DFT results

Na2TeO3 [P2_1/c] by an optimally tuned hybrid with spin-orbit coupling => calculated electronic band gap 5.42 eV
FeSiB [C2/m] by r2SCAN, at 300 K with vibrations => mean atomic volume at T = 300 K (r²SCAN, lattice vibrations included) 10.10 Å³/atom
titanium niobium carbide (TiNb2C3) [C2/m], (131) facet by r2SCAN meta-GGA => E_surf 1.65 J/m2
BaCu3As2 [C2/m], (111) surface by r2SCAN meta-GGA => work function 3.81 eV
Ga5As3Te3 [Pc] by HSE06 with spin-orbit coupling => difference between the minimum direct gap and the fundamental gap (HSE06+SOC) 0.00 eV
copper iron oxide (Cu6FeO8) [Fm-3m] by r2SCAN+U (remark: the magnetic order is undecided) => site magnetic moment (max.) 4.08 Bohr magnetons, μ0M 0.25 T, spin polarization ratio at the Fermi energy (absolute value) 68 %, FM stabilisation energy against the most favourable competing order -37 meV per magnetic atom
Pt7InGe2 [I4/mmm] by r2SCAN meta-GGA => magnetic moment per atom 0.00 μ_B/atom
silver cadmium gallium selenide (AgCd2GaSe4) [Cm], element: Ag by r2SCAN+rVV10, harmonic => frequency of the lowest-lying optic mode at the Brillouin-zone centre (r²SCAN, imaginary taken as negative) 19 cm⁻¹, maximum Γ-point phonon frequency ω_max (r²SCAN, no non-analytic term correction) 260 cm⁻¹, lowest r2SCAN vibrational frequency among modes that double the unit cell (negative for an imaginary mode) 16 cm⁻¹, frequency of the leading phonon instability in r²SCAN (negative, 0 if no mode is unstable) 0 cm⁻¹, max. phonon freq. (r2SCAN) 274 cm⁻¹, r²SCAN mean phonon frequency 128 cm⁻¹
SrAl12O19 [P63/mmc], (10-10) surface by r2SCAN+rVV10 => ionization energy 5.69 eV
Sc3SbSe2 [P-3m1] by r2SCAN meta-GGA => formation energy -1.57 eV per atom
bismuth indium selenide (Bi3In5Se12) [Ia-3d] by HSE06+D3 (remark: without LO-TO splitting) => ω_max(Γ) 268 cm⁻¹
ZnCrF5 [C2/c], (10-2) surface by r2SCAN+U => E_surf 0.57 J/m2
scandium platinum silicide (ScPt2Si) [Pnma] by isotropic Eliashberg theory in PBEsol => superconducting critical temperature Tc from the isotropic Eliashberg equations 0.0 K
AlB2-type TiB2 [P6/mmm] by r2SCAN meta-GGA => electron–phonon coupling constant times mean square phonon energy (r2SCAN, including any spin–orbit correction) 490 meV², ωln 51.7 meV
ruthenium boride (RuB4) [Pmmn] by r2SCAN meta-GGA => formation energy -0.09 eV per atom
Mn-Be compound MnBe3 [P4/mmm], (112) facet by r2SCAN meta-GGA => work function 4.61 eV
α-FeF3 by r2SCAN meta-GGA => shear modulus 37 GPa, Young's modulus E 73 GPa
Ho-Mg-Co compound HoMg2Co9 [R-3m], (0001) facet by r2SCAN meta-GGA => E_surf 1.79 J/m2
KTaB2O6 [Pmn21] by at 0 K, r2SCAN => max. clamped EO coefficient rij 1.69 pm/V, maximum ratio of clamped n³r to the dielectric constant in the field direction 0.79 pm/V, constant-strain EO figure of merit n³r in the most favorable direction 8.8 pm/V
holmium cobalt silicide (HoCoSi2) [Cmcm], (150) facet, no spin by r2SCAN meta-GGA => E_surf 1.64 J/m2
LiCrP2O7(110) surface [C2] by r2SCAN+U (remark: may be polar) => E_surf 1.41 J/m2
terbium manganese iodide (Tb7MnI12) [R-3] by r2SCAN meta-GGA (remark: 4f moments left out) => magnetic moment per atom 0.00 μ_B/atom
LiNbO3-type MgTiO3 [R3c] by r2SCAN meta-GGA => optical dielectric constant calculated with r2SCAN 4.69
calcium copper oxide (CaCu7O12) [Im-3] by r2SCAN meta-GGA => bulk modulus 198 GPa